{"compound": "Cu2ZnPdO4", "space_group": "C2/c", "method": "r²SCAN", "volume [Å³/atom]": 11.4}
{"compound": "ThOsSe", "space_group": "F-43m", "method": "r²SCAN", "volume [Å³/atom]": 23.4}
{"compound": "CaPtPb", "space_group": "P-62m", "method": "r²SCAN", "volume [Å³/atom]": 23.2}
{"compound": "Cu3AuI6", "space_group": "C2/m", "method": "r²SCAN+rVV10", "volume [Å³/atom]": 30.6}